At the r2SCAN+D3(BJ) level, Cs2RuO2Cl4 (space group #139) shows a computed electronic band gap of 1.62 eV.
According to HSE06 hybrid DFT, Ga2S2Se (space group #44) has a computed electronic band gap of 1.69 eV.
At the GGA-PBEsol level, HfSnO4 (space group #119) ((110) plane strained biaxially by +0.8%) shows a computed electronic band gap of 3.12 eV.
According to r2SCAN meta-GGA, rhombohedral LaAlO3 (space group R-3c) (+1.5% shear strain between [1-100] and [11-20]) has a computed electronic band gap of 4.19 eV. When unstrained LaAlO3 (perovskite, R-3c) is measured, the band gap is 5.6 eV.
According to HSE06 hybrid DFT, MgLaSc2Pt2 (space group #12) has a computed electronic band gap of 0.00 eV.
At the DFT-LDA level, InBiO2 (space group #12) shows a computed electronic band gap of 0.00 eV.
At the LC-ωPBE level, PbSiO3 (space group Pm-3m) shows a computed electronic band gap of 8.06 eV.
According to PBE0, InGaAl2N4 (space group #160) has a computed electronic band gap of 2.90 eV.
At the HSE06 hybrid DFT level, Cs3RbH4Se4 (space group #1) shows a computed electronic band gap of 3.66 eV.
At the r2SCAN meta-GGA level, Cd5Sn3Se8 (space group #166) shows a computed electronic band gap of 0.00 eV.
At the HSE06 hybrid DFT level, chalcopyrite cadmium germanium phosphide (space group #122) ((110) plane strained biaxially by -3%) shows a computed electronic band gap of 1.62 eV. When unstrained CdGeP2 (chalcopyrite, I-42d) is measured, the band gap is 1.72 eV (298 K, direct).
At the WC level, Zr2MoCu (space group #123) shows a computed electronic band gap of 0.00 eV.
At the r2SCAN meta-GGA level, BaSrZrPdO6 (space group #216) shows a computed electronic band gap of 1.59 eV.
At the r2SCAN+rVV10 level, ordered GeS0.5Te0.5 (space group #160) (at 6 gigapascals) shows a computed electronic band gap of 0.15 eV.
At the HSEsol level, Ta2PtPd (space group #65) (under biaxial strain of +1.5% in the (001) plane, other dimensions fixed) shows a computed electronic band gap of 0.00 eV.
At the LC-ωPBE level, KTl2InF4 (space group #6) (remark: doubtful: the run may have ended in a false, metastable or unconverged electronic or spin state) shows a computed electronic band gap of 8.90 eV.
At the HSE06 hybrid DFT level, Be4S3O (space group #215) (same cell size and shape as Be4Se3O) shows a computed electronic band gap of 3.58 eV.
At the mBJ level, LuInB2O6 (space group #148) (same cell size and shape as LuGaB2O6) shows a computed electronic band gap of 6.43 eV.
According to WC, Ca3MgN (space group #221) (same cell size and shape as Sr3MgN) has a computed electronic band gap of 0.00 eV.
At the HSEsol level, TiNb2Al (space group #131) shows a computed electronic band gap of 0.00 eV.
According to vdW-DF-cx, Cd2Zn3Se3Te2 (space group #160) (remark: doubtful: the gap is so narrow that the bands may be crossed or inverted) has a computed electronic band gap of 0.05 eV.
According to HSE12s, Cu2Al3 (space group #164) (same cell size and shape as Pt2Al3) has a computed electronic band gap of 0.00 eV.
According to TASK, bismuth indate (BiInO3) (space group #26) (same cell size and shape as BiGaO3) has a computed electronic band gap of 3.63 eV.
At the r2SCAN-L level, VRu2Si (space group Fm-3m) (at 5 GPa) (remark: not the ground state) shows a computed electronic band gap of 0.00 eV.